Task: estimate the r2SCAN result for La<sub>2</sub>Ni<sub>3</sub>As (Fmmm).
Answer: resistivity times mean free path along worst axis 38.4 ×10⁻¹⁶ Ω m²

Task: estimate the r2SCAN with spin–orbit coupling result for RbCuZrSe<sub>2</sub>S (Cmcm).
Answer: valence spin splitting 0.00 meV, valence spin splitting coefficient α 0.00 eV Å, conduction spin splitting 0.00 meV and conduction spin splitting coefficient α 0.00 eV Å

Q: What does r2SCAN give for SrCo<sub>2</sub>Ga<sub>9</sub> (P6/mmm)?
A: The states at the Fermi level per eV per atom of its element (Sr 4d) is 0.13, the states at the Fermi level per eV per atom of its element (Co 3d) is 0.21, the states at the Fermi level per eV per atom of its element (Ga 4s) is 0.016 and the states at the Fermi level per eV per atom of its element (Ga 4p) is 0.093.

Task: estimate the r2SCAN+U result for LiMn2(PO4)3 (P-1).
Answer: volume 11 Å³ per atom

Q: What does r2SCAN+U+rVV10 give for MnTcBr6 (P-31m)?
A: The nearest neighbours (Tc–Br) is 2.53 Å and the nearest neighbours (Mn–Br) is 2.66 Å.

Q: What does r2SCAN give for Ta2Nb3Ru (Cmmm)?
A: The absorption of a small sphere in water (400 to 700 nm) is 11 μm²/μm³ and the absorption of a small sphere in water (700 to 1350 nm) is 3.7 μm²/μm³.

Task: estimate the r2SCAN result for BaAu5Ga2 (Immm).
Answer: mean Bader basin volume (Ba) 25.3 Å³, mean Bader basin volume (Au) 23.2 Å³ and mean Bader basin volume (Ga) 14.4 Å³

Task: estimate the r2SCAN+rVV10 result for Na2MnCrTe4 (P2/m).
Answer: mean Bader basin volume (Na) 10.1 Å³, mean Bader basin volume (Mn) 13.1 Å³, mean Bader basin volume (Cr) 12.4 Å³ and mean Bader basin volume (Te) 41.1 Å³

Task: estimate the r2SCAN+U result for K<sub>2</sub>MnV<sub>4</sub>O<sub>12</sub> (P2<sub>1</sub>/c).
Answer: elastic constant (C46) -6.1 GPa

Q: What does r2SCAN give for Zr3Ir (I-42m)?
A: The states at Fermi level with spin-orbit coupling is 1.02 per eV per atom and the cohesive energy with spin-orbit coupling is 6.37 eV/atom.

Q: What does r2SCAN give for EuIrSn<sub>2</sub> (Cmcm)?
A: The electrons per atom (filled shells, Sn 5s) is 1.3, the band centre from the Fermi level (filled shells, Sn 5s) is -7.78 eV, the electrons per atom (filled shells, Sn 5p) is 2.6 and the band centre from the Fermi level (filled shells, Sn 5p) is -3.22 eV.

Q: What does r2SCAN give for La<sub>3</sub>Rh<sub>2</sub>Cu<sub>2</sub>Ge<sub>2</sub>Si<sub>2</sub> (Immm)?
A: The formation energy is -0.9 eV per atom.